Simulation summary

Calculations on VTiGe4 in C2/m with DFT-PBEsol yield a calculated E_gap of 0.00 eV.